[HSE] monoclinic hafnium(IV) oxide, substitutional Zr on the Hf site adjacent to substitutional Ca on the Hf site (Zr_Hf–Ca_Hf), charge -1, spin 1/2, about C1 symmetry, nucleus: O with 2 Hf at 2.04 to 2.12 Å, 1 O at 2.13 Å and 1 Ca at 2.36 Å, with the most spin (remark: this charge is never the stable one): Fermi contact hyperfine coupling a_iso of ¹⁷O = -45.3 MHz, A_dip(¹⁷O) (A∥ = A_iso + 2A_dip) = -98.3 MHz, nuclear quadrupole coupling constant of ¹⁷O = -10.8 MHz, electric field gradient asymmetry parameter = 0.27, atomic spin population (Voronoi partitioning) = 0.619 electrons, s-projected spin magnetization within the atom's PAW sphere = 0.010 electrons